First-principles data

Calculations on a C atom (bonded to H and 2 C; C-C 1.38 to 1.39 Å; one of 2 alike) of intact adsorbed pyridine on bare non-crystalline Al2O3 (at a coverage of 0.90/nm²) with PBEsol ΔSCF on r2SCAN+rVV10 geometries (remark: not checked against measurements; one small patch, and a learned potential made the glass; a bond of the surface opens; less sure, as electrons probably drifted into a level that the hole pulls down) yield a core-level C 1s binding-energy shift (relative to C bonded to H and 2 C in gaseous pyridine, the lower in binding energy of 2 such) of 1.17 eV.
Calculations on a C atom (in C10H18HfNO; bonded to 3 H and C; one of 2 alike) of the adsorbed product of the step O-Hf(C5H5)(NMe2)2* + iPrOH → O-Hf(C5H5)(NMe2)(OiPr)* + HNMe2 (earlier: HfCp(NMe2)3 binds at O-H and loses NMe2 as HNMe2) on OH-terminated α-cristobalite SiO2(101) bearing 4.9 single Si–OH groups per square nanometer (at a coverage of 0.61/nm²) with PBEsol ΔSCF on r2SCAN+rVV10 geometries (remark: not checked against measurements; the product may have lower forms) yield a core-level C 1s binding-energy shift (relative to C bonded to 3 H and C in gaseous iPrOH, a mean over 2 such atoms) of -0.66 eV.
With HSE06 ΔSCF on r2SCAN+rVV10 geometries, we obtain for a C atom (bonded to 3 H and C; one of 2 alike) of intact adsorbed acetylacetone (enol) on fluorinated (001) surface of monoclinic HfO2 with a bridging F coverage of 7.6 nm⁻² (at a coverage of 0.95/nm²) (remark: not checked against measurements; one of several forms of this termination; the surface is metastable, as it has a lower form) a core-level C 1s binding-energy shift (relative to C bonded to 3 H and C in gaseous Hacac, a mean over 2 such atoms) of 0.17 eV.
Calculations on a C atom (in a molecule with no bond to the surface; bonded to 3 H and O; one of 3 alike) of intact adsorbed SiPh(OMe)3 on β-Si3N4(0001) (6.0 NH2/nm², 6.0 NH/nm²) (at a coverage of 0.67/nm²) with HSE06 ΔSCF on r2SCAN+rVV10 geometries (remark: not checked against measurements) yield a core-level C 1s binding-energy shift (relative to C bonded to 3 H and O in gaseous SiPh(OMe)3) of -0.85 eV.